DFT results

vdW-DF3-opt2 gives a neutral Ge interstitial in Sc₇Ge₂Te₂ (Imm2, no. 44) (supercell size: 33 atoms) a D(E) averaged from about 0.4 eV below to about 0.4 eV above EF of 0.965 states/eV per atom.
HSE06 hybrid DFT predicts that Lu on the Ti site in Ti₂Rh (I4/mmm, no. 139) (substitution level 1/18) has a D(E) averaged from about 0.4 eV below to about 0.4 eV above EF of 0.421 states/eV per atom.
r²SCAN+SOC gives In on the W site in WRh₃ (P6₃/mmc, no. 194) (substitution level 1/6) (remark: doubtful: the average over energy may be far from the value at the Fermi level itself, and can even change the other way) a D(E) averaged from about 0.4 eV below to about 0.4 eV above EF of 0.699 states/eV per atom.
DFT (PBEsol) gives Lu on the Y site in YNi₂Zn₃ (P6/mmm, no. 191) (substitution level 1/6) a D(E) averaged from about 0.4 eV below to about 0.4 eV above EF of 0.591 states/eV per atom.
SOGGA predicts that Pt₇Ag₅ (P2/m, no. 10) has a D(E) averaged from about 0.4 eV below to about 0.4 eV above EF of 0.900 states/eV per atom.
vdW-DF2 gives Co₂CuNiP₂ (P4̄m2, no. 115) a D(E) averaged from about 0.4 eV below to about 0.4 eV above EF of 0.476 states/eV per atom.
HSE06 hybrid DFT gives the neutral Sn vacancy in YAu₄Sn (P4/mmm, no. 123) (supercell size: 24 atoms) a D(E) averaged from about 0.4 eV below to about 0.4 eV above EF of 0.336 states/eV per atom.
MS-B86bl gives a neutral Pt vacancy (next to 4 Au and 8 Pt) in Pt3Au (Pmmm) (32-atom cell) a D(E) averaged from about 0.4 eV below to about 0.4 eV above EF of 1.249 states/eV per atom.
v2-sregTM predicts that As on the Se site (next to 1 Mo and 2 Ti) in a sheet of TiMoSe₄ (4.17% As substitution) has a D(E) averaged from about 0.4 eV below to about 0.4 eV above EF of 0.558 states/eV per atom.
r2SCAN meta-GGA gives Bi on the As site in YZrAs (P4/nmm, no. 129) (substitution level 1/8) a D(E) averaged from about 0.4 eV below to about 0.4 eV above EF of 0.724 states/eV per atom.
HSE06 hybrid DFT gives In₅AlAs₃Sb₃ (Amm2, no. 38) a D(E) averaged from about 0.4 eV below to about 0.4 eV above EF of 0.305 states/eV per atom.
rev-vdW-DF2 gives the neutral La vacancy in LaAlGe (lanthanum aluminum germanide) (P6̄m2, no. 187) (supercell size: 24 atoms) a D(E) averaged from about 0.4 eV below to about 0.4 eV above EF of 0.403 states/eV per atom.
r²SCAN+SOC gives Mo on the Bi site (site 2 of 3) in Sc₃Bi₂Se (C2/m, no. 12) (substitution level 1/12) a D(E) averaged from about 0.4 eV below to about 0.4 eV above EF of 0.347 states/eV per atom.
rVV10 gives a neutral Al vacancy (site 3 of 4) in BaCa3Al8 (R3m) (48-atom cell) a D(E) averaged from about 0.4 eV below to about 0.4 eV above EF of 0.517 states/eV per atom.
DFT (PBEsol) gives a neutral interstitial H atom in Sc₂PBi (R3̄m, no. 166) (supercell size: 28 atoms) a D(E) averaged from about 0.4 eV below to about 0.4 eV above EF of 0.506 states/eV per atom.
r2SCAN meta-GGA gives Cr₃MoFe₁₆Rh₄ (P4̄3m, no. 215) (remark: doubtful) a D(E) averaged from about 0.4 eV below to about 0.4 eV above EF of 0.815 states/eV per atom, a spin polarisation near the Fermi level of 4.45 %, a largest single-site spin moment (m_max) of 3.304 μ_B and a mixing energy relative to CrFe₄Rh and MoFe₄Rh in the F4̄3m structure of -2.676 meV/atom.
rev-vdW-DF2 gives neutral Mo on the W site (next to 12 Co, 1 Mo and 3 W) in NbW₂MoCo₈ (P3m1, no. 156) (supercell size: 36 atoms) a D(E) averaged from about 0.4 eV below to about 0.4 eV above EF of 1.524 states/eV per atom.
HSE06 hybrid DFT gives the neutral Au vacancy in AuCu₃ (I4/mmm, no. 139) (supercell size: 32 atoms) a D(E) averaged from about 0.4 eV below to about 0.4 eV above EF of 0.240 states/eV per atom.
rSCAN predicts that 1T-platinum diselenide (P3̄m1, no. 164) has a D(E) averaged from about 0.4 eV below to about 0.4 eV above EF of 0.210 states/eV per atom.
DFT (PBEsol) predicts that a neutral Nb vacancy in NbCoP (P31m) (27-atom cell) has a D(E) averaged from about 0.4 eV below to about 0.4 eV above EF of 0.785 states/eV per atom.
DFT (PBEsol) predicts that FeAl₃Si₂ (Pbcn, no. 60) has a D(E) averaged from about 0.4 eV below to about 0.4 eV above EF of 0.264 states/eV per atom.
HSE06 hybrid DFT gives S on the Se site in Pt₂AgSe₄ (I4₁/amd, no. 141) (substitution level 1/16) a D(E) averaged from about 0.4 eV below to about 0.4 eV above EF of 0.415 states/eV per atom.
DFT (PBEsol) gives Sr5Ga2Al3Sn (P-6m2) a D(E) averaged from about 0.4 eV below to about 0.4 eV above EF of 0.385 states/eV per atom.
HSE06 hybrid DFT gives rock-salt indium arsenide (Fm3̄m, no. 225) (remark: doubtful) a D(E) averaged from about 0.4 eV below to about 0.4 eV above EF of 0.483 states/eV per atom.